1. monoclinic Ga4Al2AsSb5 (#5): PET-OMAD-S (machine-learned potential) cell volume per atom 28 Å³ per atom
2. hexagonal ScAuSn (#189): AM05 (remark: doubtful: it includes the strain energy of another functional's geometry) enthalpy of formation -0.7 eV/atom
3. monoclinic ZnGa4GeN6 (#8), neutral Ga vacancy (site 2 of 2), 36-atom supercell: DFT (PBEsol) (remark: doubtful: the moment doesn't fit the electron count, so bands are partly filled on this k-mesh) net spin magnetization integrated over the cell 2.395 μB, maximum site-projected spin moment 0.497 μB
4. tetragonal Nb3Te2 (#139), neutral Nb-on-Te antisite defect, Te-rich case, periodic cell with 25 atoms: r2SCAN+rVV10 (remark: doubtful: it includes the strain energy of another functional's geometry) formation energy E_f 3.2 eV
5. orthorhombic Sc2S3 (#70), (010) facet, film thickness 7.7 Å: DFT (PBEsol) surface formation energy 0.6 J m⁻²
6. CaPt2Ga2 (P4/nmm), neutral Ca vacancy, 30-atom cell, from the pure elements: r2SCAN+SOC (remark: doubtful: it includes the strain energy of another functional's geometry) formation energy E_f 3.5 eV
7. orthorhombic CrIr5 (#65), (010) facet, film thickness 17.0 Å: DFT (PBEsol) theoretical band gap 0.0 eV
8. rhombohedral KSrBr3 (#148): HSE06 hybrid DFT enthalpy of formation -2.2 eV/atom
9. rhombohedral In4GaAsSb4 (#160), (11-20) facet, film thickness 4.5 Å: DFT (PBEsol) ionization potential (IP) 4.9 eV
10. trigonal BaNiO2 (#152): LDA+U hole effective mass (harmonic mean over directions) 1.843 m_0, maximum site-projected spin moment 1.663 μB
11. PbBiSbO6 (P312): HSE06 hybrid DFT theoretical band gap 2.1 eV
12. hexagonal SrHg3 (#194), (0001) facet, film thickness 7.6 Å: DFT (PBEsol) theoretical band gap 0.0 eV
13. K4CuAgSb2 (C2/m): r2SCAN meta-GGA transverse elastic wave velocity in the polycrystal 1.615 km/s, Θ_D (elastic) 166.7 K
14. orthorhombic ScGeTe4 (#36): PET-OMAD-S (machine-learned potential) (remark: doubtful: it includes the strain energy of another functional's geometry) enthalpy of formation -0.5 eV/atom
15. monoclinic TaTi2Sn2Se10 (#12): OFR2 (remark: doubtful: it includes the strain energy of another functional's geometry) enthalpy of formation -0.8 eV/atom
16. tetragonal Ca2Rh4InSb3 (#115), neutral Rh vacancy (site 2 of 3), supercell size: 30 atoms, reference: pure elements: DFT (PBEsol) formation energy E_f 1.1 eV